Crystal	Case	Functional	Remark	Result
a-InGaZnO₄ (low density, 4.75 g/cc)	Zn atom (bonded to 4 O at 1.86 to 2.13 Å), defect-free, quenched sample 5	HSE06 on r²SCAN geometries	such values missed their lab check; a learned potential made the glass	quadrupole coupling C_Q of ⁶⁷Zn -41.8 MHz
clean ruthenium (0001) surface	ordered monolayer of the phosphonic acid C11H25O3P (R-PO(OH)2 → RPO3H* + ½ H2, R = undecyl), 3.17 molecules per nm², 1 per cell	optB88-vdW on rev-vdW-DF2 geometries	this kind of calculation missed its lab check; such changes were mostly too negative; noisy by about 0.05 eV	change in work function on coating -2.22 eV